Computed values

DFT-r2SCAN gives an indium substitutional on zirconium in monoclinic zirconia (space group P2$_{1}$/c) (net charge -1 e) a shortest In–O interatomic distance of 2.11 Å, a spring constant for stretching between indium and the closest oxygen atom of 6.7 eV/Å², a distance between In and its 2nd closest neighboring O atom of 2.13 Å, a bond-stretching force constant between indium and its 2nd closest oxygen atom of 5.5 eV/Å², a 3rd shortest In–O interatomic distance of 2.18 Å and an In–O stretching force constant for the 3rd nearest O atom of 3.8 eV/Å².